DFT results

InGa₅P₆ (space group P4̄m2, tetragonal) was studied in DFT (PBEsol), where its lowest optical phonon at the zone centre (negative if imaginary) equals 57.70 cm⁻¹, its mean lattice thermal conductivity at 300 K equals 45.40 W/(m K), its lattice thermal conductivity across the c axis at 300 K equals 52.36 W/(m K), its lattice thermal conductivity along the c axis at 300 K equals 31.48 W/(m K) and its mean lattice thermal conductivity at 300 K with a single isotope of each element equals 48.00 W/(m K).
Within DFT (r2SCAN), Cu₃Sn (space group P6₃/mmc, hexagonal) (biaxially strained by -2% in the (0001) plane) is found to have a lowest optical phonon at the zone centre (negative if imaginary) of 93.05 cm⁻¹.
Cs₅AuO₂Te (space group P4/mmm, tetragonal) was studied in DFT (PBEsol), where its lowest optical phonon at the zone centre (negative if imaginary) equals 31.02 cm⁻¹.
AgHg₂AlSe₂S₂ (space group Cm, monoclinic) was studied in PET-MAD-S 1.6 (machine-learned potential), where its lowest optical phonon at the zone centre (negative if imaginary) equals 17.12 cm⁻¹.
Cd2PtO4 (space group Pbam) (on the lattice of Ca2PtO4) was studied in MACE-MPA-0 (machine-learned potential), where its lowest optical phonon at the zone centre (negative if imaginary) equals 63.22 cm⁻¹.
Within DFT (PBEsol), beta-dialuminium titanium pentaoxide (under uniaxial strain of +2% in the [001] direction, other dimensions fixed) is found to have a lowest optical phonon at the zone centre (negative if imaginary) of 147.3 cm⁻¹, a mean electronic relative permittivity of 4.171 and a long-wavelength refractive index (mean over directions) of 2.042. Experimentally, unstrained Al2TiO5 (Cmcm) has a refractive index of 2.025 (at 589 nm, least principal value).
Within DFT (PBEsol), Cu₅In (space group C2/m, monoclinic) (biaxially strained by -1.5% in the (001) plane) is found to have a lowest optical phonon at the zone centre (negative if imaginary) of 72.67 cm⁻¹.
GdSnS (space group P4/nmm) was studied in DFT (r2SCAN), where its lowest optical phonon at the zone centre (negative if imaginary) equals -28.67 cm⁻¹.